Calculated properties

According to r2SCAN meta-GGA, ZrCl3 in P6_3/mcm has an E_coh of 4.45 eV per atom.